Simulation summary

crystal	symmetry	system	theory	theoretical E_gap [eV]	experimental value
AgH3Pd	No. 194	-	GGA-PBEsol	0.0	-
AsCu4	No. 87	-1.2% uniaxial strain along [110]	r²SCAN	0.0	-
CdMg2O3	No. 129	on the lattice of Mg2ZnO3	LAK	1.9	-
TiO2	Pmmn	-	DD-RSH-CAM+SOC	6.2	TiO2 (phase not stated): band gap = 3.2 eV (pure)